Relaxed structures from a DFT study of Re at the coincidence interface of Cu(111) with β-Si3N4(0001)

They can include metastable forms and reference structures, such as a clean host or a free molecule. Learned potentials proposed many of the starting structures, and made any amorphous part.

A slab (Cu60N32ReSi24, net moment 1 μB), relaxed in r2SCAN with the first 23 atoms held:
117
Lattice="7.5849 0 0 -3.7924 6.5687 0 0 0 37.65" pbc="T T F"
N 2.398 0.211 15.464
N 6.218 1.977 15.464
Si 0.215 2.674 15.516
N 0.006 4.386 15.549
N 2.779 4.402 15.464
Si -1.581 5.061 15.516
Si 1.384 5.423 15.516
Si 2.376 1.151 16.909
Si 5.415 1.488 16.909
N 1.024 2.183 16.947
N 3.798 2.197 16.91
Si 3.604 3.951 16.909
N -2.411 4.607 16.947
N 1.406 6.37 16.947
Cu 0.073 2.856 18.585
Cu -1.353 5.094 18.585
Cu 1.298 5.21 18.585
Cu 3.698 0.677 18.944
Cu 5.165 2.87 18.944
Cu 2.532 3.043 18.944
Cu 1.276 0.68 18.962
Cu 6.373 0.77 18.962
Cu 3.747 5.14 18.962
Re -0.366 4.057 5.609
N 0.847 5.256 5.772
N 6.322 1.172 6.733
Si 0.36 1.845 6.713
Si -2.386 5.316 6.709
N 1.6 0.481 6.752
N 3.414 4.925 6.762
Si 2.096 6 6.782
N 3.784 2.191 7.996
Si 2.34 1.21 8.176
Si 5.342 1.441 8.195
Si 3.67 3.926 8.196
N 1.027 2.32 8.268
N -2.304 4.527 8.287
N 1.299 6.302 8.284
N 2.394 0.242 9.627
N 6.186 1.954 9.628
N 2.806 4.381 9.638
Si 0.171 2.695 9.677
Si -1.545 5.084 9.688
Si 1.385 5.369 9.696
N 0.003 4.385 9.753
Si 2.402 1.172 11.1
Si 5.381 1.499 11.105
N 0.991 2.169 11.123
N 3.798 2.194 11.082
Si 3.61 3.912 11.109
N -2.407 4.635 11.132
N 1.429 6.348 11.131
N 2.398 0.227 12.56
N 6.204 1.968 12.561
Si 0.203 2.671 12.584
N 0.006 4.385 12.609
N 2.791 4.391 12.564
Si -1.577 5.072 12.588
Si 1.392 5.412 12.59
Si 2.409 1.168 14.016
Si 5.383 1.508 14.018
N 1.007 2.179 14.036
N 3.799 2.196 14.04
Si 3.603 3.912 14.019
N -2.406 4.621 14.038
N 1.416 6.357 14.038
Cu 0.005 4.387 20.654
Cu -1.215 2.215 20.94
Cu 1.266 2.21 20.926
Cu -2.511 4.383 20.927
Cu 2.495 4.416 20.94
Cu -1.266 6.528 20.94
Cu 1.258 6.567 20.927
Cu 0.004 0.008 20.982
Cu 3.797 2.197 20.958
Cu 0.002 1.478 23.006
Cu 2.522 1.46 22.987
Cu 5.067 1.471 22.989
Cu -1.251 3.67 22.96
Cu 1.245 3.67 22.956
Cu 3.783 3.67 22.988
Cu -2.527 5.844 23.007
Cu -0.002 5.832 22.959
Cu 2.52 5.85 23.005
Cu 3.792 0.737 25.037
Cu -0.002 2.937 25.05
Cu 2.516 2.931 25.035
Cu 5.054 2.938 25.036
Cu 1.253 5.121 25.049
Cu 1.254 0.742 25.062
Cu 6.319 0.738 25.062
Cu -1.265 5.117 25.051
Cu 3.79 5.126 25.061
Cu 2.519 0.012 27.103
Cu 5.047 0.011 27.11
Cu 7.575 0.014 27.141
Cu -1.272 2.206 27.1
Cu 1.253 2.207 27.111
Cu 3.783 2.203 27.096
Cu -2.534 4.395 27.112
Cu -0.01 4.393 27.124
Cu 2.517 4.395 27.1
Cu 2.498 1.465 29.137
Cu 5.06 1.467 29.137
Cu 3.777 3.685 29.137
Cu -0.015 1.513 29.185
Cu -1.263 3.674 29.186
Cu 1.235 3.676 29.188
Cu -2.511 5.84 29.184
Cu -0.015 5.837 29.186
Cu 2.483 5.835 29.187
Cu 1.248 0.746 31.134
Cu 6.308 0.743 31.135
Cu 3.78 0.787 31.123
Cu 2.554 2.913 31.123
Cu 5.005 2.913 31.122
Cu 3.782 5.127 31.135
